{"compound": "short-circuited SrRuO3/PbTiO3/SrRuO3 (001) capacitor with a tetragonal P4mm film and SrO-terminated electrodes", "system": "21 cation planes thick, ending in TiO2, cubic perovskite SrRuO3 strained to fit the film, abrupt single-domain model, at the interface that the polarization points away from", "method": "r2SCAN+rVV10", "remark": "not checked against measurements", "number of contacts per unit area between film Ti and electrode O atoms [per nm²]": 6.6, "d_min(Ti_film–O_electrode) [angstrom]": 2.15, "⟨d⟩ of Ti(film)–O(electrode) contacts [angstrom]": 2.15, "number of contacts per unit area between film O and electrode Sr atoms [per nm²]": 26.6, "d_min(O_film–Sr_electrode) [angstrom]": 2.60, "⟨d⟩ of O(film)–Sr(electrode) contacts [angstrom]": 2.60}
{"compound": "the aqueous cleavage of the Si-N bond of SiH2(NH2)-NHSiH3 (a cluster model of hydrogen-rich nitride or polysilazane) by F⁻", "system": "3 further explicit waters, etchant at 1 mol/L, associative path", "method": "r2SCAN-D4/SMD//B3LYP-D4", "remark": "this method missed its lab check", "Gibbs free energy of the third intermediate (adduct) relative to the separated reactants at 25 °C [kJ/mol]": 21.2, "fourth transition-state free energy with respect to infinitely separated reactants (hydrogen transfer, 25 °C) [kJ/mol]": 33.9, "Gibbs free energy of the fourth intermediate (adduct) relative to the separated reactants at 25 °C [kJ/mol]": 33.9, "Gibbs free energy of the fifth transition state (Si–N bond cleavage) relative to the separated reactants at 25 °C [kJ/mol]": 36.0, "G(product complex) − G(separated reactants) at 25 °C [kJ/mol]": -12.3}
{"compound": "gaseous MoEtCl⁻", "system": "sextet, rearranged, anion of: chloro(ethyl)molybdenum", "method": "ωB97X-D3(BJ)", "charge on the Mo atom from Hirshfeld population analysis (HPA) [e]": 0.05, "charge on the Cl atom from Hirshfeld population analysis (HPA) [e]": -0.54, "Mo Hirshfeld spin population": 4.68, "Cl Hirshfeld spin population": 0.14}
{"compound": "GaAs", "space_group": "F-43m", "system": "O on As's site at the As core of the 90° Shockley partial, Burgers vector 1/6⟨112⟩, line along ⟨110⟩, glide plane (111), core structure: glide set, with the double-period reconstruction, one defect per 16.0 Å of line", "method": "r2SCAN meta-GGA", "remark": "not checked against measurements", "charge transition level ε(+1/-1) in the bulk, relative to the VBM [eV]": 0.71}
{"compound": "P42/nmc ZrO2 containing 3.12 cation% Si and non-compensating O vacancies on 3.12% of the O sublattice", "system": "zero external stress, random alloy modelled by one Zr31SiO62 SQS", "method": "r2SCAN+rVV10", "remark": "not checked against measurements", "mean optical dielectric constant": 5.46}
{"compound": "gas-phase reaction PdCp(allyl) + NH3 → PdCp(NH2) + propene", "method": "r2SCAN-D4//PBE0-D3(BJ)", "remark": "not checked against measurements; a ground state's spin is unsure", "reaction enthalpy change, ΔH_rxn (298 K) [kJ/mol]": 150.7}
{"compound": "unsupported (010) nanosheet comprising 6 cationic layers of m-HfO2 (P21/c)", "system": "each face with 1 O exchanged for NH per 26 Å²", "method": "one-shot HSE06 on r2SCAN+rVV10 orbitals and geometries", "remark": "this method missed its lab check; sensitive to the arrangement of H; the k-mesh can miss a band edge", "mean bulk-based ionization potential (IP) of the top and bottom surfaces [eV]": 7.83}
{"compound": "amorphous SiO2 surface at a coverage of 4.1 F atoms per nm²", "system": "surface Si atom (bonded to 2 F and 2 O; 1.5 Å below the surface's top heavy atom)", "method": "r2SCAN+rVV10", "remark": "one small patch, and a learned potential made the glass; the surface is metastable, as it has a lower form", "shortest Si–F bond length [angstrom]": 1.56, "largest bond length d(Si–F) [angstrom]": 1.58, "shortest Si–O bond length [angstrom]": 1.60, "largest bond length d(Si–O) [angstrom]": 1.61}
{"compound": "pre-reaction complex for MoO2Br2 + Si(OH)(CH3)(OSiH3)2 → MoO(OSi(CH3)(OSiH3)2)(OH)Br2 in the gas phase", "system": "singlet; second reactant: a molecular model of a silanol beside a methyl; surface modeled: a low-k organosilicate", "method": "ωB97X-D3(BJ)", "interatomic distance R(H-O) for the bond cleaved during the reaction [angstrom]": 0.97, "Mayer bond index of the H-O bond that the reaction cleaves": 0.90, "Mo-O bond distance (bond that forms during the reaction) [angstrom]": 2.40, "Mo-O Mayer bond order (bond formed by the reaction)": 0.23, "H-O bond distance (bond that forms during the reaction) [angstrom]": 3.37, "H-O Mayer bond order (bond formed by the reaction)": 0.00}
{"compound": "Ru monomer on Cu(100) with a quarter of the first-layer atoms replaced by Ti", "method": "RPBE", "remark": "the same calculation in r2SCAN+rVV10 missed its lab check on metal adatoms; the adatom is metastable, as it's lower once it enters or rearranges the surface; the added element's arrangement is assumed", "adatom adsorption energy, E_ads = E(slab+atom) − E(slab) − E(atom) [eV]": -5.325}
{"compound": "homogeneous gas-phase silylation step AlH(CH3)2 + SiH4 → Al(SiH3)(CH3)2 + H2", "method": "ωB97X-D3(BJ)", "Δ_rS(298 K, 1 bar) [J/(mol K)]": -6.1, "zero-point energy correction to the reaction enthalpy [kJ/mol]": -8.8}
{"compound": "rutile TiO2 with 2 Al for Ti and 1 O vacancy in 16 formula units", "system": "lowest arrangement found, (001) film at +1% biaxial strain, space group Fmm2", "method": "DFT-LDA", "remark": "not checked against measurements; the rutile cell can't hold a distortion that may lower it", "total-energy difference (strained minus stress-free cell) [meV per formula unit]": 6.5, "mean in-plane stress (positive for tension) [GPa]": 3.3}
{"compound": "single gas-phase pair of neutral Sr and Sn atoms", "system": "lowest electronic state identified", "method": "scalar-relativistic r2SCAN", "HOMO level at 2.2 Å separation [eV]": -3.46, "HOMO level at 2.4 Å separation [eV]": -3.08, "HOMO level at 2.6 Å separation [eV]": -3.59, "HOMO level at 2.8 Å separation [eV]": -3.72}
{"compound": "amorphous organosilicate dielectric (SiCOH) averaging 0.67 methyl groups per silicon atom (simulated as Si27C18O45H54)", "system": "reaction Si-O + HCl → Si-Cl + H-O of one molecule with one Si-O bond, one representative site, d(Si–O) = 1.62 Å, ∠Si–O–Si = 139°, attacked Si bound to 4 O, leaving O to 2 Si", "method": "rev-vdW-DF2 on r2SCAN+rVV10 geometries", "remark": "barely checked against measurements; the glass is a bond-switching model; probably about 0.2 eV too low, to judge by coupled cluster on molecules", "transition state energy E_TS (referenced to the free gas and pristine glass) [eV]": 1.24, "activation barrier ΔE‡ referenced to the molecule's most stable precursor state at the bond [eV]": 1.61}
{"compound": "gas-phase reaction GeF2(OH)2 → GeF2(OH) + OH", "method": "ωB97M(2)//PBE0-D3(BJ)", "remark": "not checked against measurements", "bond-breaking enthalpy at 298 K [kJ/mol]": 440.2}
{"compound": "O vacancy with added 2 F near the interface of Al2O3 on GaN(0001)", "system": "0.8 Å deep in a-Al2O3 on Ga-face GaN (0001), interface 1", "method": "HISS", "remark": "one site in one model; a lower structure may be missing; not checked against measurements", "passivation reaction energy relative to F2 molecules, with the Fermi level at GaN midgap (negative if exothermic) [eV]": -8.60, "passivation reaction energy (negative if exothermic) from 2 HF, releasing H2 (Fermi level at mid-gap of GaN) [eV]": -2.52}
{"compound": "amorphous InGaZnO_x (In/Ga/Zn molar ratio 3/2/1)", "system": "In atom (bonded to 5 O at 2.09 to 2.21 Å), undefected host, quenched structure no. 2", "method": "LAK on r2SCAN geometries", "remark": "such values missed their lab check, which had only other elements; a learned potential made the glass; the sign means little, as η is near 1", "¹¹⁵In quadrupolar coupling constant C_Q [MHz]": -243}
{"compound": "β-trisilicon tetranitride", "system": "Ag interstitial defect, total magnetic moment 0 μB for q = -1 and 1 μB for q = -2", "method": "HSE06 hybrid DFT", "remark": "one charge is never the lowest (negative U); such barriers missed their lab check, and real ones can be far lower", "classical electron capture barrier at charge -1 from the configuration coordinate diagram [eV]": 0.58}
{"compound": "monoclinic (P21/c) Hf0.75Zr0.25O2", "system": "stress-free, one quasi-random Hf24Zr8O64 cell", "method": "r2SCAN+rVV10", "ρ [g/cm³]": 9.097, "effective frequency of the polar lattice vibrations [cm-1]": 348}
{"compound": "Mo(110) with one threefold-site O atom per two top-layer Mo atoms (2×1 periodicity)", "system": "surface Mo atom (bonded to 2 O, H and 10 Mo; 1.1 Å below the adsorbate-free surface's top heavy atom; one of 2 alike) beside the adsorbed product of the step H2 → H* + H* (H2 dissociates at a bond to H), adsorption density 0.89 nm⁻²", "method": "PBEsol ΔSCF on r2SCAN+rVV10 geometries", "remark": "the product may have lower forms", "Mo 3d5/2 XPS peak position on a Fermi-referenced binding-energy scale calibrated with one measured line [eV]": 228.24, "Mo 3d5/2 binding energy shift relative to the substrate peak [eV]": 0.34}
{"compound": "trimolybdenum silicide (Mo3Si)", "space_group": "Pm-3n", "system": "off-center N_Mo", "method": "r2SCAN meta-GGA", "remark": "not checked against measurements", "formation energy relative to the most stable N site in the extreme Mo-rich limit, where a native defect has zero formation energy [eV]": 1.04, "formation energy relative to the most stable N site in the extreme Si-rich limit, where a native defect has zero formation energy [eV]": 0.00, "E_f − E_f,min for N sites at mid-range chemical potentials [eV]": 0.36}
{"compound": "SiClN(CH3)2 adsorbed at the Si-terminated (011) face of MnP-structured RhSi, with axes b < a < c", "method": "rev-vdW-DF2", "shortest interfacial N–Si bond, adsorbate N to surface Si [angstrom]": 1.97, "shortest interfacial Si–Rh bond, adsorbate Si to surface Rh [angstrom]": 2.32, "nearest-neighbor distance from adsorbate Si to surface Si [angstrom]": 2.82, "internal C-N bond length of the adsorbate [angstrom]": 1.49, "internal N-Si bond length of the adsorbate [angstrom]": 1.92, "internal Si-Cl bond length of the adsorbate [angstrom]": 2.10}
{"compound": "Pt_2 cluster on the clean AlN(10-10) surface", "system": "most stable cluster geometry obtained, surface reaction not included", "method": "HSE06+D3(BJ)//r2SCAN+rVV10", "remark": "the same calculation in r2SCAN+rVV10 missed its lab check", "cluster binding energy per atom vs. separated adatoms on the surface (positive = bound) [eV]": 0.20, "dissociation energy for loss of one atom as an isolated adatom [eV]": 0.41, "per-atom atomization energy of the supported cluster, to free atoms and the bare surface [eV]": 4.26}
{"compound": "substitutional aluminum on an tungsten site in a-W64B20N16", "system": "arithmetic mean over sites", "method": "RPBE on r2SCAN geometries", "remark": "not checked against measurements; a learned potential made the glass; other atoms move most in some hops; some hops don't start from their lowest state; sites were chosen for an easy hop of the host's atom", "vacancy-mediated migration barrier into an adjacent W vacancy [eV]": 0.07, "E_a(vacancy hop) − E_a(W self-hop), from barrier difference minus vacancy binding [eV]": -0.82}